[a fit to the RPA's screening (on r2SCAN's bands)] BeGeP2 (I-42d): inverse range of the screening = 1.27 Å⁻¹
[r2SCAN+U] Ca2Ni3Mn2O12 (P-1): density = 4.25 g/cm³, energy above competing phases = 35 meV/atom
[r2SCANh] MoBe2ZnN4 (#82): volume = 9.8 Å³ per atom
[r2SCAN+rVV10] ordered AuI0.5Br0.5 (#101): volume = 29.5 Å³ per atom
[r2SCAN+rVV10] NaKAs2Te2O12 (#149): density = 4.59 g/cm³, energy above competing phases = 1 meV/atom, cohesive energy = 4.08 eV/atom
[r2SCAN] RuNiTa2 (#225): net moment = 0.00 μB per atom
[r2SCAN] MnLiGe2O6 (#15): energy of formation = -1.96 eV per atom
[r2SCAN+rVV10] SnMgLi2Se4 (#121): energy of formation = -1.08 eV per atom